First-principles data

rutile TiO$_{2}$ (P4$_{2}$/mnm), Ni substituting for Ti (NiTi), charge +1, spin 1/2, about C1 symmetry, nucleus: O with 1 Ni at 1.85 Å and 2 Ti at 2.19 to 2.24 Å, with the most spin / r2SCAN on HSE06 geometries (remark: this charge is never the stable one; the ground state is unsure; in a test radical the isotropic part was over 25% off the all-electron value) / isotropic ¹⁷O hyperfine coupling a: -93.6 MHz / axial ¹⁷O hyperfine coupling b (A∥ = a + 2b): -114 MHz
m-HfO$_{2}$, Zr–Si complex (ZrHf–SiHf), charge +1, spin 1/2, about C1 symmetry, nucleus: O with 3 Hf at 2.04 to 2.14 Å, 2.7 Å from the atom with the most spin / r2SCAN on HSE06 geometries (remark: in a test radical the isotropic part was over 25% off the all-electron value) / isotropic ¹⁷O hyperfine coupling a: -7.93 MHz / axial ¹⁷O hyperfine coupling b (A∥ = a + 2b): -6.73 MHz
rutile GeO$_{2}$ (P4$_{2}$/mnm), Ru substituting for Ge (RuGe), charge +1, spin 3/2, about D2h symmetry, nucleus: O with 3 Ge at 1.87 to 1.92 Å, 4.41 Å from the atom with the most spin, mean of 8 alike / DD-PBE0 on HSE06 geometries / isotropic ¹⁷O hyperfine coupling a: -0.29 MHz / axial ¹⁷O hyperfine coupling b (A∥ = a + 2b): -0.28 MHz / quadrupole coupling eQVzz/h of ¹⁷O: 7.96 MHz / net spin on the atom (in its Voronoi cell): 0.003 electrons
baddeleyite (ZrO$_{2}$), Os substituting for Zr (OsZr), charge +2, spin 1, about C1 symmetry, nucleus: O with 1 Os at 1.98 Å and 2 Zr at 2.13 Å, 1.98 Å from the atom with the most spin / r2SCAN on HSE06 geometries (remark: in a test radical the isotropic part was over 25% off the all-electron value) / isotropic ¹⁷O hyperfine coupling a: -6.24 MHz / axial ¹⁷O hyperfine coupling b (A∥ = a + 2b): -3.58 MHz
HfZrO4 (Pc), Mg on Hf's site next to a vacancy of O, polar orthorhombic phase, Hf and Zr in alternate (001) planes, charge -1, spin 1/2, on the O site with 2 Hf and 1 Zr at a mean 2.11 Å, about C1 symmetry, nucleus: O with 1 Hf at 2.07 Å and 2 Zr at 2.07 to 2.17 Å, 4.21 Å from the atom with the most spin / PBEsol on HSE06 geometries / isotropic ¹⁷O hyperfine coupling a: -13.0 MHz / axial ¹⁷O hyperfine coupling b (A∥ = a + 2b): -1.58 MHz / quadrupole coupling eQVzz/h of ¹⁷O: -1.23 MHz / net spin on the atom (in its Voronoi cell): 0.028 electrons
α-quartz SiO$_{2}$, Zr–Hf complex (ZrSi–HfSi), charge -1, spin 1/2, about C1 symmetry, nucleus: O with 1 Si at 1.59 Å and 1 Zr at 1.97 Å, 1.97 Å from the atom with the most spin / HSE06 (remark: a lower, rearranged state exists) / isotropic ¹⁷O hyperfine coupling a: -9.55 MHz / axial ¹⁷O hyperfine coupling b (A∥ = a + 2b): -2.03 MHz / quadrupole coupling eQVzz/h of ¹⁷O: -2.66 MHz / field-gradient asymmetry η: 0.28 / net spin on the atom (in its Voronoi cell): 0.020 electrons / net s spin on the atom (in its PAW sphere): 0.001 electrons
α-Al$_{2}$O$_{3}$ (R$\bar{3}$c), Zn–C complex (ZnAl–CAl), charge +1, spin 1/2, about C1 symmetry, nucleus: O with 3 Al at 1.77 to 1.87 Å, 2.58 Å from the atom with the most spin / PBEsol on HSE06 geometries / isotropic ¹⁷O hyperfine coupling a: -9.16 MHz / axial ¹⁷O hyperfine coupling b (A∥ = a + 2b): -11.1 MHz / quadrupole coupling eQVzz/h of ¹⁷O: 3.71 MHz / net spin on the atom (in its Voronoi cell): 0.069 electrons
cubic Y$_{2}$O$_{3}$, vacancy–Si complex (VY–SiY), charge -1, spin 1/2, on the Y site with 6 O at a mean 2.28 Å and the Y site with 6 O at a mean 2.28 Å, about C1 symmetry, nucleus: O with 2 Y at 2.19 to 2.21 Å, with the most spin / r2SCAN on HSE06 geometries (remark: this charge is never the stable one; in a test radical the isotropic part was over 25% off the all-electron value) / isotropic ¹⁷O hyperfine coupling a: -88.7 MHz / axial ¹⁷O hyperfine coupling b (A∥ = a + 2b): -124 MHz
A-type La$_{2}$O$_{3}$, Ge–F complex (GeLa–FO), charge +1, spin 1/2, on the O site with 6 La at a mean 2.73 Å, about Cs symmetry, nucleus: O with 1 Ge at 1.93 Å and 3 La at 2.50 to 2.58 Å, 1.93 Å from the atom with the most spin, mean of 2 alike / r2SCAN on HSE06 geometries (remark: this charge is never the stable one; in a test radical the isotropic part was over 25% off the all-electron value) / isotropic ¹⁷O hyperfine coupling a: -107 MHz / axial ¹⁷O hyperfine coupling b (A∥ = a + 2b): -20.2 MHz
cubic In$_{2}$O$_{3}$, Zr–Mg complex (ZrIn–MgIn), charge +1, spin 1/2, on the In site with 6 O at a mean 2.18 Å and the In site with 6 O at a mean 2.19 Å, about C1 symmetry, nucleus: O with 4 In at 2.13 to 2.32 Å, 2.66 Å from the atom with the most spin / HSE06 / isotropic ¹⁷O hyperfine coupling a: -16.4 MHz / axial ¹⁷O hyperfine coupling b (A∥ = a + 2b): -20.0 MHz / quadrupole coupling eQVzz/h of ¹⁷O: -1.78 MHz / field-gradient asymmetry η: 0.44 / net spin on the atom (in its Voronoi cell): 0.114 electrons / net s spin on the atom (in its PAW sphere): 0.003 electrons
tetragonal SrTiO3 (I4/mcm), Tc on Ti's site, charge +1, spin 1, about C1 symmetry, nucleus: O with 1 Tc at 1.94 Å, 1 Ti at 2.02 Å and 2 Sr at 2.69 to 2.74 Å, 1.94 Å from the atom with the most spin / r2SCAN on HSE06 geometries (remark: some of the distortion may be the host's own; in a test radical the isotropic part was over 25% off the all-electron value) / isotropic ¹⁷O hyperfine coupling a: -2.75 MHz / axial ¹⁷O hyperfine coupling b (A∥ = a + 2b): -5.41 MHz
beta-Ga$_{2}$O$_{3}$, Si–Li complex (SiGa–LiGa), charge +1, spin 1, on the Ga site with 4 O at a mean 1.84 Å and the Ga site with 4 O at a mean 1.84 Å, about C1 symmetry, nucleus: O with 2 Ga at 1.90 to 2.01 Å and 1 Li at 1.95 Å, 2.95 Å from the atom with the most spin / PBEsol on HSE06 geometries / isotropic ¹⁷O hyperfine coupling a: -15.7 MHz / axial ¹⁷O hyperfine coupling b (A∥ = a + 2b): -47.2 MHz / quadrupole coupling eQVzz/h of ¹⁷O: -7.65 MHz / net spin on the atom (in its Voronoi cell): 0.638 electrons